Relaxed structures from a DFT study of a free-standing (0001) film of 6 cation layers cut from wurtzite (P63mc) ZnO; 2×2 cell, with 1 × (O²⁻ added on the positive face and O²⁻ taken off on the negative face) per 36 Å² cell

They can include metastable forms, forms that only their symmetry keeps from distorting, and reference structures, such as a clean host or a free molecule. Many lattices were held, and may come from another functional. Learned potentials proposed many of the starting structures, and made any amorphous part.

A film (24 O and 24 Zn atoms), relaxed in r2SCAN+rVV10:
48
Lattice="6.4613 0 0 3.2307 5.5957 0 0 0 28.8" pbc="T T F"
O 3.211 1.865 7.003
O 6.496 1.865 6.983
O 4.855 4.713 7.002
Zn 1.62 0.952 7.511
Zn 4.858 1.223 7.585
Zn 3.477 3.611 7.587
Zn 6.233 3.606 7.583
O 4.857 0.935 9.522
O 6.481 3.749 9.521
O 3.224 3.755 9.524
O 1.617 0.953 9.562
Zn 3.22 1.868 10.165
Zn 6.485 1.871 10.191
Zn 4.856 4.702 10.165
Zn 8.08 4.68 10.179
O 3.244 1.877 12.132
O 4.86 4.676 12.132
O 8.081 4.68 12.138
O 6.465 1.883 12.16
Zn 1.631 0.944 12.783
Zn 4.847 0.944 12.797
Zn 3.241 3.744 12.756
Zn 6.469 3.753 12.797
O 3.244 3.745 14.712
O 1.642 0.94 14.754
O 4.844 0.939 14.764
O 6.474 3.762 14.765
Zn 3.242 1.91 15.405
Zn 6.475 1.879 15.35
Zn 4.832 4.665 15.406
Zn 8.117 4.662 15.407
O 6.478 1.881 17.308
O 3.246 1.954 17.373
O 4.798 4.644 17.374
O 8.154 4.643 17.375
Zn 1.656 0.934 17.901
Zn 4.838 0.935 17.898
Zn 6.477 3.774 17.898
Zn 3.246 3.747 18.285
O 1.611 0.961 19.85
O 4.876 0.961 19.847
O 6.475 3.729 19.848
Zn 6.474 1.884 20.098
O 3.245 3.748 20.35
Zn 3.245 1.698 20.767
Zn 5.021 4.774 20.767
Zn 7.931 4.774 20.766
O 3.245 0.018 21.817

A film (24 O and 24 Zn atoms), relaxed in r2SCAN+rVV10:
48
Lattice="6.4613 0 0 3.2307 5.5957 0 0 0 28.8" pbc="T T F"
O 0.032 0.013 6.984
O 3.208 0.012 6.998
O 1.62 2.762 6.984
Zn 1.618 0.93 7.505
Zn 4.853 0.65 7.588
Zn 2.991 3.868 7.583
Zn 6.71 3.864 7.588
O 4.853 0.951 9.528
O 3.249 3.719 9.525
O 6.448 3.714 9.528
O 1.613 0.933 9.564
Zn 3.216 1.851 10.167
Zn 6.481 1.854 10.192
Zn 4.851 4.682 10.167
Zn 8.077 4.662 10.197
O 3.237 1.859 12.139
O 4.855 4.66 12.139
O 8.076 4.663 12.137
O 6.462 1.865 12.167
Zn 1.626 0.926 12.79
Zn 4.843 0.933 12.801
Zn 3.24 3.725 12.761
Zn 6.459 3.733 12.801
O 3.237 3.728 14.716
O 1.637 0.921 14.762
O 4.838 0.92 14.767
O 6.469 3.745 14.767
Zn 3.236 1.893 15.409
Zn 6.469 1.862 15.353
Zn 4.825 4.646 15.41
Zn 8.11 4.645 15.412
O 6.473 1.862 17.31
O 3.242 1.934 17.376
O 4.795 4.624 17.377
O 8.151 4.624 17.379
Zn 1.651 0.916 17.9
Zn 4.834 0.916 17.9
Zn 6.473 3.755 17.901
Zn 3.243 3.727 18.288
O 1.61 0.939 19.849
O 4.876 0.939 19.849
O 6.474 3.705 19.85
Zn 6.473 1.861 20.103
O 3.244 3.726 20.351
Zn 3.243 1.675 20.765
Zn 5.02 4.752 20.765
Zn 7.929 4.752 20.765
O 6.475 5.592 21.816

A film (24 O and 24 Zn atoms), relaxed in r2SCAN+rVV10:
48
Lattice="6.4613 0 0 3.2307 5.5957 0 0 0 28.8" pbc="T T F"
O 0.031 0.006 6.98
O 3.203 0.005 6.98
O 1.618 2.753 6.994
Zn 1.618 0.919 7.508
Zn 4.848 0.641 7.573
Zn 2.992 3.863 7.581
Zn 6.705 3.861 7.582
O 4.848 0.943 9.514
O 3.252 3.715 9.523
O 6.444 3.714 9.523
O 1.618 0.917 9.563
Zn 3.215 1.847 10.162
Zn 6.481 1.847 10.162
Zn 4.848 4.671 10.187
Zn 8.079 4.655 10.19
O 3.233 1.862 12.133
O 6.462 1.861 12.134
O 8.078 4.656 12.13
O 4.848 4.654 12.164
Zn 1.617 0.938 12.782
Zn 4.847 0.933 12.769
Zn 3.227 3.715 12.791
Zn 6.468 3.715 12.791
O 4.847 0.927 14.724
O 1.616 0.953 14.753
O 3.21 3.714 14.757
O 6.484 3.714 14.757
Zn 4.847 4.66 15.301
Zn 3.255 1.846 15.419
Zn 6.439 1.846 15.419
Zn 8.078 4.687 15.423
O 4.847 4.659 17.259
O 3.287 1.829 17.386
O 6.407 1.829 17.386
O 8.078 4.722 17.389
Zn 1.617 0.903 17.901
Zn 3.255 3.738 17.901
Zn 6.44 3.738 17.9
Zn 4.848 0.928 18.279
O 1.617 0.947 19.852
O 3.217 3.717 19.853
O 6.478 3.717 19.852
Zn 1.617 2.794 20.098
O 4.848 0.929 20.36
Zn 4.847 2.977 20.775
Zn 3.391 5.5 20.775
Zn 6.305 5.5 20.775
O 4.848 4.659 21.82
